Benchmark for rock-salt TlCl (Fm-3m)

### Density
| source | value | notes |
|---|---|---|
| DFT-PBEsol | 6.287 g/cm³ | calculated |
| HSEsol | 6.16 g/cm³ | calculated |
| r²SCAN+rVV10 | 6.18 g/cm³ | calculated |
| optB86b-vdW | 6.09 g/cm³ | calculated |
| lab | 6.37 g/cm³ | NaCl structure |